First-principles data

- Ta3Nb4Mn in #123: r2SCAN+rVV10 density of states within about 0.2 eV of the Fermi energy 1.029 states/eV per atom
- Zr2TiC2 in #12: HSE12s density of states within about 0.2 eV of the Fermi energy 0.300 states/eV per atom
- VMo2 in #139, (001) surface plane, 4.6 Å slab: r2SCAN+SOC density of states within about 0.2 eV of the Fermi energy 1.145 states/eV per atom, largest local spin magnetic moment μ_spin 0.949 μB, maximum absolute site-resolved orbital moment m_orb 0.020 μB
- RhPt3Sb8 in R-3, (0001) surface, 7.4 Å film: SOGGA density of states within about 0.2 eV of the Fermi energy 0.616 states/eV per atom
- LaFeSi2 in #63: r²SCAN density of states within about 0.2 eV of the Fermi energy 0.517 states/eV per atom
- Ru3ZnSi2 in #123: r²SCAN density of states within about 0.2 eV of the Fermi energy 0.613 states/eV per atom
- Au3Cu in #194, (10-11) surface plane, 10.1 Å slab: WC density of states within about 0.2 eV of the Fermi energy 0.291 states/eV per atom
- ZrTa2N in P4/nmm, (100) surface, 6.6 Å film: r²SCAN density of states within about 0.2 eV of the Fermi energy 0.755 states/eV per atom